r2SCAN+SOC predicts that FrIF6 [No. 148] has a r2SCAN band gap with spin-orbit coupling of 3.95 eV.
r²SCAN gives Rh5NiTa6 [No. 71] a CIELAB lightness L* of 81, a redness (a*) of -4, a b* of 2 and a chroma (C*ab) of 4.
r²SCAN predicts that Nb10Ge7 [P-31m] (remark: metallic, and in good metals electrons carry most of the heat) has an electron thermal conductivity ke at 300 K (WF law) of 8.6 W m-1 K-1, a K/G of 1.93, a longitudinal speed of sound of 6.12 km s⁻¹, a transverse wave speed cT of 3.39 km s⁻¹, a Debye sound velocity vD of 3.78 km s⁻¹, a θD of 440 K and an amorphous limit of the lattice thermal conductivity of 1.1 W m-1 K-1.
r2SCAN shifted to the HSE06 gap predicts that Np3YRb4O12 [No. 229] has an energy at which direct absorption first reaches 10 per micrometre of 3.17 eV, a direct absorption coefficient at 589 nm of 0.00 per μm and a η_max of an ideal 0.5 μm thick solar cell (direct transitions only) of 4.9 %.
r2SCAN+rVV10 predicts that CsNa3I4 [Cmmm] has an average electron effective mass of 0.33 m₀.
r²SCAN gives CuAl [P4/mmm] an imaginary dielectric function ε2 (interband only) at 0.5 eV of 33, an imaginary dielectric function ε2 (interband only) at 0.75 eV of 56, an imaginary dielectric function ε2 (interband only) at 1 eV of 56, an imaginary dielectric function ε2 (interband only) at 1.25 eV of 52, an imaginary dielectric function ε2 (interband only) at 1.5 eV of 45 and an imaginary dielectric function ε2 (interband only) at 2 eV of 27.
r²SCAN gives AgMg2Ca3 [No. 65] an unscreened free-electron (Drude) plasma energy of 4.84 eV, a lowest of the three principal unscreened plasma energies of 4.51 eV, a position of the lowest plasmon resonance of 9.65 eV, a LSPR quality factor −ε′/ε″ (λ = 633 nm) of 1.0, a total solar absorptance of an opaque surface of 29 % and a visible light transmission (VLT) through a 10 nm film of 48 %.
r2SCAN+U predicts that WPrBa2O6 [No. 12] has a magnitude of the W spin magnetic moment with spin-orbit coupling, excluding 4f moments of 0.40 μ_B.
r2SCAN+rVV10 gives Ag3Rb2FrAs2 [No. 166] an energy separation between the two highest valence bands of 0.00 eV.
r2SCAN+U gives cubic perovskite CrLaO3 a spacing between the uppermost valence band and the next one of like spin of 0.00 eV.
r²SCAN predicts that AlZn2Au4Ag [No. 166] has an Au–Al nearest-neighbor distance of 2.58 angstrom, an Au–Zn nearest-neighbor distance of 2.66 angstrom and an Ag–Au nearest-neighbor distance of 2.83 angstrom.
r2SCAN+rVV10 predicts that C4H7N5O [No. 2] has a carbon 2p occupation number per atom of 2.2, an occupied C 2p band center relative to the valence band maximum of -6.20 eV, a hydrogen 1s occupation number per atom of 0.5, an occupied H 1s band center relative to the valence band maximum of -6.88 eV, an oxygen 2p occupation number per atom of 4.6 and an occupied O 2p band center relative to the valence band maximum of -4.12 eV.
r²SCAN gives Ga2CuLa [No. 65] a theoretical energy band gap of 0.0 eV.
r²SCAN gives MgY2Si2 [No. 127] an Y 4d PDOS at EF (states/eV/Y atom) of 0.49 and a Si 3p PDOS at EF (states/eV/Si atom) of 0.15.
r²SCAN predicts that Li2CdZrSe4 [P2/m] has a formation energy relative to the convex hull of 59 meV per atom, a cohesion energy of 3.79 eV/atom and a mass per unit volume of 5.15 g/cc.
r²SCAN predicts that PuAc2N4 [No. 139] has a Js of 0.19 T and a spin polarization of the density of states at the Fermi level of 100 %.